According to r2SCAN, Sn2Nb2O7 (Fd-3m) has a total magnetic moment per atom of 0.00 Bohr magnetons per atom.

At the r²SCAN+rVV10 level, Li2SbAsTe4 (Cm, no. 8) shows a total magnetic moment per atom of 0.00 Bohr magnetons per atom.

At the r2SCAN level, Au3Rb3Sb2 (R-3m, no. 166) shows an optical permittivity ε_opt of 8.06.

At the PBEsol, quasi-harmonic to first order level, zircon-type LuPO4 (I41/amd) shows a mean linear thermal expansivity at 300 K calculated with the PBEsol functional of 4.3 ppm/K, a PBEsol mean coefficient of linear thermal expansion (CLTE) between 300 and 1000 K of 5.4 ppm/K and a mode-averaged Grüneisen parameter at 300 K calculated with the PBEsol functional of 0.79. Measurements on it find a linear thermal expansion coefficient of 6.2 10⁻⁶/K (zircon, 293 to 1273 K, dilatometer).

According to r2SCAN, shandite-type Pb2Pd3Se2 has a current spin polarization P (majority minus minority) of 0.0 %, a minimum directional plasma frequency of 2.00 eV, a ħω_p (largest principal component) of 2.14 eV, a resistivity–mean free path product of 41.8 10⁻¹⁶ Ω m², a (ρλ)_min (best transport axis) of 37.2 10⁻¹⁶ Ω m² and a resistivity × electron MFP, worst axis of 44.6 10⁻¹⁶ Ω m².

At the r2SCAN level, InY3 (Pm-3m, no. 221) shows a hyperbolic bandwidth of 0.00 eV, a chroma of 14, a lightness index L* of 78, a colour coordinate a* of 3, a b* color value (+ yellow, − blue) of 14 and a lowest plasma energy ħω_p over all polarisations of 2.73 eV.

According to r²SCAN, from the optical spectrum, RhTi (Cmcm, no. 63) (wavelength: 633, thickness: 10) has a plasma frequency of the Drude term of 2.51 eV.

According to r2SCAN, Y2SI (R-3m) has a total magnetic moment per atom of 0.00 Bohr magnetons per atom.

At the PBEsol level, Zn2Sr (Imma, no. 74) shows a formation energy of -0.21 eV per atom.

At the r²SCAN+rVV10 level, Ga2CdTe2Cl4 (P2/m, no. 10) shows a lowest zone-centre optical mode frequency of 34 1/cm and a maximum zone-center phonon frequency with LO-TO splitting of 412 1/cm.

According to r²SCAN+rVV10, Mo3Ti3Ge2 (R32, no. 155) has a current spin polarization P (majority minus minority) of 4 %, a Fermi velocity of 2.12 10⁵ m/s, a minimum directional plasma frequency of 2.46 eV, a resistivity–mean free path product of 18.3 10⁻¹⁶ Ω m², a (ρλ)_min (best transport axis) of 16.8 10⁻¹⁶ Ω m² and a resistivity × electron MFP, worst axis of 19.1 10⁻¹⁶ Ω m².

At the the Bethe-Salpeter equation (on r²SCAN's bands) level, AcHO (P4/nmm, no. 129) shows a S1 exciton binding energy (BSE) of 0.357 eV and an energy difference ΔE between the first non-dark singlet state and the lowest singlet state of 200 meV.